First-principles data

compound & symmetry & theory & result & lab value \\
\hline
InAl3N2As2 & Pm & PBE & volume 17.8 Å³ per atom & - \\
NiO & R3̄m, No. 166 & HSE06 & largest spin moment on one atom 1.666 μB & ordered moment 2 μB (rhombohedral, for Ni, neutron diffraction) \\